Calculated properties

| Crystal | Space group | Case | Theory | Remark | Result |
|---|---|---|---|---|---|
| hexagonal AlCr2TiC2 | #194 | - | r2SCAN+rVV10 | - | density of electronic states g(E) within roughly 0.4 eV on either side of the Fermi level 0.474 states/eV per atom; spin polarization P close to the Fermi level 38.47 %; largest single-site spin moment (m_max) 1.795 Bohr magnetons |
| cubic InAgIrMg(110) slab | #216 | thickness t = 6.8 Å | r2SCAN | doubtful | density of electronic states g(E) within roughly 0.2 eV on either side of the Fermi level 0.459 states/eV per atom |
| Ca2Cu4ZnGe3 | P-4m2 | Al substituting for Zn, 1 in 4 | r2SCAN | - | substitution energy -0.33 eV |
| hexagonal Sn2Al3FeY3 | #189 | - | PBEsol | - | elastic modulus C33 161.2 GPa; elastic modulus C44 82.42 GPa; ν_VRH 0.222; isotropic aggregate VP 5.302 km s⁻¹; speed of sound (shear waves, polycrystal) 3.171 km s⁻¹; Debye characteristic temperature from elastic data 379.3 K |
| trigonal Zn2Au2Ba3P4 | #164 | - | r2SCAN | - | density of electronic states g(E) within roughly 0.4 eV on either side of the Fermi level 0.154 states/eV per atom |
| rhombohedral ZnNaSeH | #166 | - | r2SCAN+D3(BJ)-ATM | - | computed maximum bandgap in the neighbourhood of the Fermi energy 2.778 eV; computed gap between the highest occupied and lowest unoccupied levels 2.778 eV |
| hexagonal Mn2Ge | #194 | - | PBEsol | - | density of electronic states g(E) within roughly 0.4 eV on either side of the Fermi level 0.961 states/eV per atom; spin polarization P close to the Fermi level -11.50 %; largest single-site spin moment (m_max) 2.157 Bohr magnetons |
| RuLa5Te4 | - | (001)-oriented slab, ≈10-Å-thick layer, indices in the ordered crystal's lattice basis | HSE06 | - | computed energy band gap 0.00 eV |
| cubic CuRh2Zr | #225 | neutral missing Cu atom (v_Cu), 32-site supercell, all Δμ = 0 relative to the elemental phases | WC | doubtful: it includes the strain energy of another functional's geometry | formation enthalpy 1.73 eV |
| tetragonal FeMnS2 | #115 | 2D slab, 4-layer stack | rVV10 | doubtful | ⟨dNN⟩ 2.277 Å; thickness t measured between outermost atomic centres 17.96 Å; mean interlayer d-spacing 5.123 Å |
| tetragonal Pt3Ru4 | #139 | - | BEEF-vdW | - | density of electronic states g(E) within roughly 0.2 eV on either side of the Fermi level 0.880 states/eV per atom |
| trigonal Sn3Ge3Se5Te | #156 | Pb substitutional on Sn (Pb_Sn) (site 2 of 3), 1-in-9 replacement | vdW-DF3-opt1 | doubtful: it includes the strain energy of another functional's geometry | substitution energy -0.09 eV |
| TiZr3S8 | - | As substitutional on S (As_S) (next to 1 Ti and 2 Zr) in a sheet, 1-in-24 replacement | HSE06 | - | computed maximum bandgap in the neighbourhood of the Fermi energy 1.086 eV; computed gap between the highest occupied and lowest unoccupied levels 0.000 eV |
| YLuO3 | R-3 | - | MACE-MPA-0 (machine-learned potential) | - | shear modulus (VRH average) 69.08 GPa; E_VRH 179.1 GPa; elastic modulus C11 263.2 GPa; elastic modulus C12 129.1 GPa; elastic modulus C13 90.36 GPa; elastic modulus C33 196.6 GPa |
| rhombohedral Ir(10-11) slab | #166 | thickness t = 11.7 Å | HISS | - | density of electronic states g(E) within roughly 0.2 eV on either side of the Fermi level 0.815 states/eV per atom |
| monoclinic GaNi2La2 | #15 | Cd substitutional on Ga (Cd_Ga), 1-in-6 replacement | BEEF-vdW | doubtful: it includes the strain energy of another functional's geometry | substitution energy 0.79 eV |
| tetragonal GaInCuAgTe4 | #82 | Hg substitutional on Ga (Hg_Ga), x_Hg = 20% | r2SCAN | - | computed maximum bandgap in the neighbourhood of the Fermi energy 0.505 eV; computed gap between the highest occupied and lowest unoccupied levels 0.000 eV |
| Mg2CuInSe4 | Cm | neutral In vacancy, 32-atom cell | TASK | doubtful: the moment doesn't fit the electron count, so bands are partly filled on this k-mesh | M_tot per cell 2.825 Bohr magnetons; largest single-site spin moment (m_max) 0.390 Bohr magnetons |
| monoclinic Ga4CdSb4Se | #8 | S substitutional on Sb (S_Sb) (site 2 of 4), 1-in-12 replacement | r2SCAN+SOC | doubtful: it includes the strain energy of another functional's geometry | substitution energy 0.20 eV |
| tetragonal Rh3MnZr4(110) slab | #123 | thickness t = 4.6 Å | r2SCAN | - | surface energy per unit area 1.72 J m-2 |
| 4H-Ge | P63/mmc | Ti substituting for Ge (site 2 of 2), 1 in 32 | PBEsol | - | computed gap between the highest occupied and lowest unoccupied levels 0.000 eV |
| Sr3AlO | Pm-3m | - | PBEsol | - | average volume per atom 26.7 Å³/atom |
| monoclinic ZnLiCl3 | #12 | 2D slab, 1L | optPBE-vdW | - | electron affinity χ 3.36 eV |
| tetragonal CuTa(110) slab | #129 | thickness t = 7.9 Å | vdW-DF3-opt1 | - | work function 4.61 eV |
| half-Heusler HfPtPb | F-43m | - | r2SCAN+SOC | - | reciprocal of the direction-averaged inverse hole effective mass 0.242 m₀ |
| MoSi2O6 | C2/c | - | r2SCAN | - | average volume per atom 11.3 Å³/atom |
| wolframite-type NbInO4 | - | As substitutional on Nb (As_Nb), 1-in-4 replacement | r2SCAN | - | substitution energy 6.10 eV |
| tetragonal ZnMg4Sr5 | #123 | - | r2SCAN | doubtful: it includes the strain energy of another functional's geometry | ΔEf -0.06 eV atom⁻¹ |
| tetragonal Ga2CoS4 | #82 | - | r2SCAN+rVV10 | - | largest single-site spin moment (m_max) 2.388 Bohr magnetons |
| tetragonal CdMgS2(100) slab | #115 | thickness t = 10.2 Å | r2SCAN | - | electron affinity χ 3.68 eV |
| GaAl3P3As | Cm | - | r2SCAN | - | cell length a 12.95 Å; unit cell dimension b 3.905 Å; lattice parameter c 6.763 Å |
| tetragonal PdBaGeSi2 | #107 | In substitutional on Ge (In_Ge), 1-in-5 replacement | PBEsol | - | density of electronic states g(E) within roughly 0.4 eV on either side of the Fermi level 0.335 states/eV per atom |